{"compound": "Hf3Ta2Si3", "space_group": "P63/mcm", "system": "(0001) surface", "method": "r²SCAN", "workfunction [eV]": 3.60}
{"compound": "scandium hafnium tin nitride (ScHf₆Sn₂N₆)", "space_group": "R3̄m", "system": "(0001) surface", "method": "r²SCAN", "workfunction [eV]": 4.96}
{"compound": "nickel thorium nitride (NiTh₂N₃)", "space_group": "Immm", "system": "(013) surface", "method": "r2SCAN+rVV10", "workfunction [eV]": 3.55}
{"compound": "Gd₃Ni₂B₂N₃", "space_group": "I4/mmm", "system": "(112) surface", "method": "r²SCAN", "workfunction [eV]": 2.83}
{"compound": "Cu₂Te₂Se", "space_group": "P1̄", "system": "(11̄0) surface", "method": "r²SCAN", "workfunction [eV]": 4.92}
{"compound": "radium palladium oxide (Ra₉Pd₆O₂)", "space_group": "R3̄", "system": "(0001) surface", "method": "r²SCAN", "workfunction [eV]": 2.02}
{"compound": "FeB-type lanthanum monosilicide", "system": "(001) surface", "method": "r2SCAN+rVV10", "workfunction [eV]": 2.71}
{"compound": "Ti2CrC3", "space_group": "P63/mmc", "system": "(21-30) surface", "method": "r²SCAN", "workfunction [eV]": 3.74}
{"compound": "nickel germanide (Ni₅Ge₃)", "space_group": "C2/c", "system": "(211̄) surface, spin-paired calculation", "method": "r²SCAN", "workfunction [eV]": 4.84}
{"compound": "intermetallic Mn₂NiAl", "space_group": "F4̄3m", "system": "(110) surface", "method": "r²SCAN", "workfunction [eV]": 4.59}
{"compound": "Cu3Sb", "space_group": "P63/mmc", "system": "(11-20) surface", "method": "r2SCAN+rVV10", "workfunction [eV]": 4.64}
{"compound": "barium palladium germanide (BaPdGe)", "space_group": "P2₁3", "system": "(110) surface", "method": "r²SCAN", "workfunction [eV]": 2.29}